In4Ga3P7 (space group Cm, No. 8), neutral Va_In center (site 1 of 4), supercell size: 42 atoms
functional: DFT-r2SCAN
mean outward shift of the defect site's first shell of neighbours: -0.308 Å
largest shift of a host atom: 0.319 Å

RaGa2SiSe6 (space group P1, No. 1), neutral Va_Se center (site 3 of 6), supercell size: 30 atoms
functional: DFT-HSE06
mean outward shift of the defect site's first shell of neighbours: -0.387 Å
largest shift of a host atom: 0.584 Å